Computed values

When Mn impurity at the coincidence-matched Rh(111)/Ta(110) (bcc) heterointerface (solute coverage 1 atom per 0.75 nm², 6:5 coincidence cell, 19.5° rotation, Ta strained -0.4% and -2.4%) is calculated with r²SCAN (remark: not checked against measurements; an idealized interface, with no sites tried inside the Ta; the host has moments that may be an artifact; the conductor would break within itself first), the free-surface segregation energy from a substitutional site in bulk Rh (negative if bound) (solute on the Rh fracture surface) is -0.28 eV.